Simulation summary

| compound | space group | case | functional | N(E_F) [states/eV per atom] |
|---|---|---|---|---|
| TiWO4 | P-421m | (100) surface, 9.6 Å film | LDA | 0.368 |